First-principles data

compound & symmetry & system & functional & remark & result \\
\hline
TiSiO$_{4}$ & Pnc2, #30 & -3% biaxial strain in the (001) plane & rigid-ion Morse (force field) & doubtful: it relaxed to a cell whose proportions differ from the given one's by over 8% & energy relative to the unstrained cell 27.48 meV/atom; mean in-plane stress, positive in tension -15.02 GPa \\
ordered In$_{0.5}$Al$_{0.5}$N & P3m1, #156 & +2.25% uniaxial strain along [1-100], other dimensions held & PET-OMat-S (machine-learned potential) & - & energy relative to the unstrained cell 5.207 meV/atom; uniaxial stress, positive in tension 5.535 GPa \\
TiSn2Si3O12 & P2 & +2% biaxial strain in the (100) plane & PBEsol & - & energy relative to the unstrained cell 1.785 meV/atom; mean in-plane stress, positive in tension 0.936 GPa \\
SiC$_{3}$ & P-4m2, #115 & +1.5% biaxial strain in the (001) plane & TPSS & - & energy relative to the unstrained cell 6.356 meV/atom; mean in-plane stress, positive in tension 8.344 GPa \\
rock salt TiN & Fm-3m, #225 & +0.8% uniaxial strain along [001] & MEAM (force field) & - & energy relative to the unstrained cell 1.119 meV/atom; uniaxial stress, positive in tension 4.648 GPa \\
ZnCdSeTe & P3m1, #156 & -1% biaxial strain in the (11-20) plane & Stillinger-Weber (force field) & - & energy relative to the unstrained cell 1.731 meV/atom; mean in-plane stress, positive in tension -0.997 GPa \\
SnGe$_{4}$SSe$_{4}$ & C2/m, #12 & +0.5% biaxial strain in the (001) plane & rev-vdW-DF2 & - & energy relative to the unstrained cell 0.392 meV/atom; mean in-plane stress, positive in tension 0.542 GPa \\
Be$_{2}$Zn$_{2}$STe$_{3}$ & Cm, #8 & +1% biaxial strain in the (001) plane & PBEsol & - & energy relative to the unstrained cell 1.401 meV/atom; mean in-plane stress, positive in tension 1.040 GPa \\
Na$_{2}$Au$_{2}$PbGe & Cm, #8 & +1.5% biaxial strain in the (001) plane & PET-OMAD-S (machine-learned potential) & - & energy relative to the unstrained cell 1.871 meV/atom; mean in-plane stress, positive in tension 0.911 GPa \\
ordered Ga$_{0.5}$Al$_{0.5}$N & P3m1, #156 & +0.5% biaxial strain in the (0001) plane & PBEsol & - & energy relative to the unstrained cell 0.746 meV/atom; mean in-plane stress, positive in tension 2.168 GPa \\
Li$_{2}$PtF$_{6}$ & P4$_{2}$/mnm, #136 & +3% biaxial strain in the (001) plane, other dimensions held & PET-OMAD-S (machine-learned potential) & - & energy relative to the unstrained cell 6.453 meV/atom; mean in-plane stress, positive in tension 2.919 GPa \\
Pb$_{2}$ZrTiO$_{6}$ & I4mm, #107 & -0.75% biaxial strain in the (001) plane & PET-OMat-S (machine-learned potential) & - & energy relative to the unstrained cell 0.394 meV/atom; mean in-plane stress, positive in tension -0.510 GPa \\
hcp Cu & P63/mmc & +3% uniaxial strain along [11-20] & GFN1-xTB (tight binding) & - & energy relative to the unstrained cell 1.782 meV/atom; uniaxial stress, positive in tension 1.363 GPa \\
ReSSe & P-3m1 & +2% biaxial strain in the (0001) plane & PBE+D3(BJ) & doubtful & energy relative to the unstrained cell 5.158 meV/atom \\
ordered WS$_{1.75}$Se$_{0.25}$ & P3m1, #156 & +1.6% biaxial strain in the (0001) plane & PET-OMat-S+D3(BJ) (machine-learned potential) & - & energy relative to the unstrained cell 7.439 meV/atom; mean in-plane stress, positive in tension 4.074 GPa \\
cubic CsO4Cl & F-43m & +1% uniaxial strain along [110], other dimensions held & r2SCAN & - & energy relative to the unstrained cell -0.192 meV/atom; uniaxial stress, positive in tension 0.224 GPa \\